Calculated properties

| crystal | symmetry | case | method | result |
|---|---|---|---|---|
| Co$_{3}$Ni$_{2}$ | R$\bar{3}$m, no. 166 | - | GGA-PBEsol | electronic density of states near the Fermi level (within about 0.2 eV) 1.122 states/eV per atom; spin polarization around the Fermi energy -72.06 %; isotropic shear modulus μ (Hill approximation) 118.3 GPa; VRH-averaged elastic modulus E 304.2 GPa; elastic stiffness coefficient c$_{11}$ 428.4 GPa; elastic stiffness coefficient c$_{12}$ 157.0 GPa |
| Zr5TaZn4 | P4/mmm | (110) surface, 7.1 Å film | HISS | electronic density of states near the Fermi level (within about 0.2 eV) 0.816 states/eV per atom |
| YZrAs | - | (100)-oriented film, with a thickness of about 8 Å, orientation given in the ordered crystal's own axes | HSE | electronic density of states near the Fermi level (within about 0.2 eV) 0.858 states/eV per atom |
| CoNi$_{2}$Zn | I4/mmm, no. 139 | - | DFT-LDA | electronic density of states near the Fermi level (within about 0.2 eV) 1.275 states/eV per atom; Fermi velocity averaged over the Fermi surface 2.030 10⁵ m/s; spin polarization around the Fermi energy -69.30 %; largest on-site spin moment 1.475 μB |